Computed values

Calculations on 2L H-MoTe₂ (parallel, AbA BcB) (sites labeled bottom to top, uppercase for anions and lowercase for cations) with LDA (remark: not checked against measurements) yield a valence band edge referenced to the upper vacuum level of -5.086 eV and an E_C − E_vac,top of -4.119 eV. With r²SCAN, we obtain for an SnS-type monolayer of SnS (at +2% biaxial strain, relaxed from a polar start) (remark: not checked against measurements) a valence band edge referenced to the upper vacuum level of -5.110 eV and an E_C − E_vac,top of -3.059 eV. Calculations on monolayer SnTe (SnS type) (under -2% uniaxial strain along the armchair direction, zigzag lattice constant fixed, relaxed from a polar initial structure) with LDA (remark: not checked against measurements; it has no polar well) yield a valence band edge referenced to the upper vacuum level of -3.884 eV and an E_C − E_vac,top of -3.609 eV. With HSE06 on r2SCAN+rVV10 geometries, we obtain for a parallel PtS₂ homobilayer with the stacking sequence AbC BcA (sites labeled bottom to top, uppercase for anions and lowercase for cations) (remark: not checked against measurements) a VBM relative to the vacuum level above (at 0.27 of the way from Γ to K) of -6.586 eV, a VBM weight on layer 1 from the bottom of 50 %, a VBM weight on layer 2 from the bottom of 50 %, a CB minimum w.r.t. the vacuum above the top surface (k at 0.50 of Γ→M) of -4.518 eV, a proportion of the conduction-band-edge state localised in layer 1 from the bottom of 50 % and a proportion of the conduction-band-edge state localised in layer 2 from the bottom of 50 %. With rev-vdW-DF2, we obtain for 2L α-In₂Se₃ (AbBcA/BaCcB, tetrahedral sides outward) (anion sites in capitals, lowest plane first, at a biaxial strain of +2%) (remark: not checked against measurements) a valence band edge referenced to the upper vacuum level of -5.251 eV and an E_C − E_vac,top of -4.956 eV. With r2SCAN+rVV10, we obtain for antiparallel bilayer PtSe₂ with AbC AcB stacking (sites labeled bottom to top, uppercase for anions and lowercase for cations) (remark: not checked against measurements) a VBM relative to the vacuum level above (at 0.24 of the way from Γ to K) of -5.403 eV, a VBM weight on layer 1 from the bottom of 52 %, a VBM weight on layer 2 from the bottom of 48 %, a CB minimum w.r.t. the vacuum above the top surface (k at 0.50 of Γ→M) of -4.555 eV, a proportion of the conduction-band-edge state localised in layer 1 from the bottom of 46 % and a proportion of the conduction-band-edge state localised in layer 2 from the bottom of 54 %. Calculations on a parallel bilayer of WS2 in AbA BcB stacking (at -2% biaxial strain, sites lettered from the bottom, anions in capitals) with optB86b-vdW (remark: not checked against measurements) yield a valence band edge referenced to the upper vacuum level of -5.718 eV and an E_C − E_vac,top of -4.150 eV. Calculations on a bilayer of H-WSTe (S-W-Te from the bottom) on MoSe2 in AbA BcB stacking (site letters run upward, cations lowercase and anions uppercase, layers constrained to equal in-plane lattice constants) with rev-vdW-DF2 (remark: not checked against measurements) yield a valence band edge referenced to the upper vacuum level of -3.891 eV and an E_C − E_vac,top of -3.277 eV. With rev-vdW-DF2, we obtain for a 5-layer stack of WSe2 in AbA BcB CbC BaB AcA stacking (sites labeled bottom to top, uppercase for anions and lowercase for cations) (remark: not checked against measurements) a valence band edge referenced to the upper vacuum level of -5.166 eV and an E_C − E_vac,top of -4.136 eV. With rev-vdW-DF2, we obtain for 2L WSi₂N₄ (parallel, AbBcBbA BcCaCcB) (sites labeled bottom to top, uppercase for anions and lowercase for cations) (remark: not checked against measurements) a valence band edge referenced to the upper vacuum level of -5.207 eV and an E_C − E_vac,top of -3.275 eV. Calculations on a stack of MoS2, WS2 and MoS2 (bottom to top) in AbA CaC AcA stacking (sites lettered from the bottom, anions in capitals, strained to a common lattice) with LDA (remark: not checked against measurements) yield a valence band edge referenced to the upper vacuum level of -5.416 eV and an E_C − E_vac,top of -4.438 eV. With optB86b-vdW, we obtain for a rhombohedral-stacked MoS₂ bilayer in the AbA BcB configuration (vertical pressure P_z = 2 GPa, site labels in bottom-up order, uppercase anions) (remark: not checked against measurements) a valence band edge referenced to the upper vacuum level of -5.559 eV and an E_C − E_vac,top of -4.459 eV. With PBEsol with spin-orbit coupling, we obtain for monolayer NbOBr₂ (NbOI₂ type) (at -2% strain along the metal-oxygen chain axis with the other axis held, relaxed from a polar start) (remark: not checked against measurements; it has no polar well) a valence band maximum relative to the vacuum above (at 0.08 of the way from X to S) of -5.666 eV and a vacuum-aligned CBM at the Gamma point (top-side vacuum reference) of -4.956 eV. With HSE06 on r2SCAN+rVV10 geometries, we obtain for antiparallel bilayer SnSe₂ with AbC AcB stacking (anion sites in capitals, lowest plane first, at a biaxial strain of +4%) (remark: not checked against measurements) a VBM relative to the vacuum level above (at 0.41 of the way from Γ to K) of -6.673 eV, a VBM weight on layer 1 from the bottom of 50 %, a VBM weight on layer 2 from the bottom of 50 %, a CB edge position (M point) vs. top vacuum level of -5.335 eV, a proportion of the conduction-band-edge state localised in layer 1 from the bottom of 35 % and a proportion of the conduction-band-edge state localised in layer 2 from the bottom of 65 %. With optB86b-vdW, we obtain for a 4-layer stack of InSe in AbbA BccB CaaC AbbA stacking (sites labeled bottom to top, uppercase for anions and lowercase for cations) (remark: not checked against measurements) a valence band edge referenced to the upper vacuum level of -5.613 eV and an E_C − E_vac,top of -4.940 eV. With HSE06 on r2SCAN+rVV10 geometries, we obtain for a 4-layer stack of MoSe2 in AbA BcB CbC AcA stacking (sites lettered from the bottom, anions in capitals) (remark: not checked against measurements) a zone-center VBM energy with the top-side vacuum level set to zero of -5.409 eV, a VBM weight on layer 1 from the bottom of 9 %, a VBM weight on layer 2 from the bottom of 41 %, a VBM weight on layer 3 from the bottom of 41 %, a VBM weight on layer 4 from the bottom of 9 % and an E_CBM(0.56 Γ→K) − E_vac (top side) of -3.866 eV. With LDA, we obtain for a 4-layer stack of BN in Ab Bc Ca Bc stacking (sites labeled bottom to top, uppercase for anions and lowercase for cations) (remark: not checked against measurements) a valence band edge referenced to the upper vacuum level of -5.989 eV and an E_C − E_vac,top of -1.964 eV. With r2SCAN+rVV10, we obtain for a bilayer of MoSSe (Se-Mo-S from the bottom) on MoSSe (S-Mo-Se from the bottom) in AbA BaB stacking (sites labeled bottom to top, uppercase for anions and lowercase for cations) (remark: not checked against measurements) a zone-center VBM energy with the top-side vacuum level set to zero of -6.042 eV, a VBM weight on layer 1 from the bottom of 50 %, a VBM weight on layer 2 from the bottom of 50 %, an E_CBM(0.55 Γ→K) − E_vac (top side) of -4.627 eV, a proportion of the conduction-band-edge state localised in layer 1 from the bottom of 50 % and a proportion of the conduction-band-edge state localised in layer 2 from the bottom of 50 %. With HSE06 on r2SCAN+rVV10 geometries, we obtain for bilayer WSe₂ on monolayer MoSe₂ with the bottom-to-top stacking sequence AbA/BaB/AcA (site letters run upward, cations lowercase and anions uppercase, layers constrained to equal in-plane lattice constants) (remark: not checked against measurements) a zone-center VBM energy with the top-side vacuum level set to zero of -5.356 eV, a VBM weight on layer 1 from the bottom of 12 %, a VBM weight on layer 2 from the bottom of 59 %, a VBM weight on layer 3 from the bottom of 30 %, a conduction band edge at K with respect to the vacuum level above the slab of -3.825 eV and a proportion of the conduction-band-edge state localised in layer 1 from the bottom of 100 %. Calculations on a bilayer of WSSe (Se-W-S from the bottom) on MoSSe (Se-Mo-S from the bottom) in AbA BaB stacking (site letters run upward, cations lowercase and anions uppercase, layers constrained to equal in-plane lattice constants) with rev-vdW-DF2 with spin-orbit coupling (remark: not checked against measurements) yield a VB edge position at K relative to E_vac on the upper side of -5.808 eV, a VBM weight on layer 1 from the bottom of 1 %, a VBM weight on layer 2 from the bottom of 99 %, a conduction band edge at K with respect to the vacuum level above the slab of -5.204 eV, a proportion of the conduction-band-edge state localised in layer 1 from the bottom of 100 % and a proportion of the conduction-band-edge state localised in layer 2 from the bottom of 0.00 %. Calculations on the Ga₂Se₃ analogue of monolayer α-In₂Se₃ (biaxially strained by +2%, initialized in a polar state and then relaxed, six-coordinate metal layer above the four-coordinate one) with HSE06 on r2SCAN+rVV10 geometries (remark: not checked against measurements; another form is lower than the polar one) yield a valence-band maximum (VBM) aligned to the vacuum above the slab (at a fraction 0.33 of the Γ→M line) of -6.768 eV and a vacuum-aligned CBM at the Gamma point (top-side vacuum reference) of -5.073 eV. With r2SCAN+rVV10, we obtain for a 3-layer stack of GaS in AbbA CaaC AccA stacking (sites labeled bottom to top, uppercase for anions and lowercase for cations) (remark: not checked against measurements) a VBM relative to the vacuum level above (at 0.10 of the way from Γ to K) of -6.045 eV, a VBM weight on layer 1 from the bottom of 26 %, a VBM weight on layer 2 from the bottom of 51 %, a VBM weight on layer 3 from the bottom of 23 %, a CB edge position (M point) vs. top vacuum level of -3.869 eV and a proportion of the conduction-band-edge state localised in layer 1 from the bottom of 16 %. Calculations on 1L-MoS₂ on polar 1L α-In₂Se₃ (√7×√7 on 2×2 cells, rotated by 19°, the polar layer strained to fit, the polar layer's dipole towards MoS2, which lies on its fourfold side) with HSE06 on r2SCAN+rVV10 geometries (remark: not checked against measurements) yield a valence band maximum relative to the vacuum above (at 0.82 of the way from Γ to M in the supercell's folded zone) of -5.834 eV, a VBM weight on layer 1 from the bottom of 100 %, a VBM weight on layer 2 from the bottom of 0.00 %, an E_C(supercell Γ) − E_vac(top) of -4.399 eV, a proportion of the conduction-band-edge state localised in layer 1 from the bottom of 95 % and a proportion of the conduction-band-edge state localised in layer 2 from the bottom of 5 %. Calculations on monolayer H-MoTe2 on a polar monolayer of α-In2Se3 (2×2 on √3×√3 cells, rotated by 30°, the polar layer strained to fit, the polar layer's dipole towards H-MoTe2, which lies on its fourfold side) with optB86b-vdW (remark: not checked against measurements) yield a valence band edge referenced to the upper vacuum level of -5.042 eV and an E_C − E_vac,top of -4.282 eV.